In2Ga2AlAs5 [Cm] by GLLB-SC → theoretical smallest direct gap 0.742 eV
Si7C [P-43m] by GGA-PBEsol → lattice constant a 5.162 Å, density 2.519 g/cm³, mean distance to the nearest neighbour 2.122 Å, shortest distance from C to its first shell of neighbours 2.001 Å, longest distance from C to its first shell of neighbours 2.001 Å
Si2GeN4 [P2_1/m] by GGA-PBEsol → theoretical smallest direct gap 3.944 eV
Ge3C2 [Imm2], at 8 GPa by GFN1-xTB (tight binding) → volume 13.6 Å³ per atom